First-principles data

At the r²SCAN level, an O atom (bonded to 3 Ga; 3.95 Å from the defect) at an O vacancy holding one H (charge +1; as H on metal; the missing O was bonded to 1 In and 2 Zn; nearest metals Zn at 2.0 Å, In at 2.1 Å, Zn at 2.3 Å, Ga at 2.8 Å and Ga at 3.0 Å) in amorphous InGaZnO4 (remark: not checked against measurements; a learned potential made the glass; without the cell's charged background, about 0.2 eV higher per unit of positive charge; with the core hole its sign may differ) shows an initial-state O 1s binding-energy shift (relative to its element's mean in the defect-free film) of 0.91 eV and an initial-state O 1s binding-energy shift (relative to the same atom without the defect) of 0.01 eV.
At the transition-state theory on rev-vdW-DF2//r2SCAN+rVV10 level, RuO4 adsorbed on a full inhibitor layer of benzotriazole (bound by benzotriazole + OH* → C6H4N3* + H2O; 2.1 per nm²) on amorphous SiO2 surface bearing 4.1 OH groups per nm² (lateral cell area: 1.45 nm²) (remark: not checked against measurements; one patch of a glass that a learned potential made; the slab has a lower form; with estimated vibrations) shows a Arrhenius activation energy of molecular desorption (250 °C) of 0.39 eV, a log10 of the rate constant of molecular desorption in s⁻¹ (150 °C) of 10.7, a log10 of the rate constant of molecular desorption in s⁻¹ (250 °C) of 11.6 and a log10 of the rate constant of molecular desorption in s⁻¹ (350 °C) of 12.2.
According to r2SCAN+rVV10, a Si atom (bonded to H and 3 C) of intact adsorbed SiHMe3 on uncovered (0001) face of ruthenium (0.99 nm⁻² coverage) (remark: at best metastable, as a reacted form is lower) has a bond length Si-H of 1.49 Å, a shortest bond length Si-C of 1.86 Å, a longest bond length Si-C of 1.89 Å and a height above the adsorbate-free surface's top heavy atom of 4.0 Å.
According to PBEsol ΔSCF on r2SCAN+rVV10 geometries, a Cl atom (bonded to Si of the surface) of reacted BCl3 (split into BCl2 (on Si) and Cl (on Si)) on clean Si(100)-p(2×2) with buckled dimers (0.85 nm⁻² coverage) (remark: its lab check passed, but had no case like this; other products may be lower) has a core-level Cl 2p3/2 binding energy (from the vacuum level of the adsorbate-free surface, calibrated to one measured line) of 203.96 eV.